Computed values

With r²SCAN+rVV10 on r²SCAN geometries, we obtain for one impact of a neutral 15 eV He atom on W(100) without adsorbates (incident along the normal, on a line that passes 1.46 Å from W at the top and 1.59 Å from W at the top, slab at 0 K, at the moment of the greatest force on the projectile) (remark: not checked against measurements; one trajectory, not a mean) a potential energy (relative to the slab at rest and the projectile far away) of 13.19 eV.
Calculations on one impact of a neutral 12 eV He atom on clean Si(100) (p(2×2), buckled dimers) (incident along the normal, on a line that passes 1.79 Å from Si at the top and 0.84 Å from Si 1.4 Å below the top, slab at 0 K, at the moment of the greatest force on the projectile) with PBEsol on r²SCAN geometries (remark: not checked against measurements; one trajectory, not a mean) yield a potential energy (relative to the slab at rest and the projectile far away) of 5.63 eV.
With RPBE on r²SCAN geometries, we obtain for one impact of a neutral 6.8 eV Xe atom on Pt(111) without adsorbates (configuration of maximum force on the projectile, approach at 30° from perpendicular, extrapolated incoming path passing two first-layer Pt atoms at 1.73 and 1.21 Å, target temperature 0 K) (remark: not checked against measurements; one trajectory, not a mean) a potential energy (relative to the slab at rest and the projectile far away) of 4.83 eV.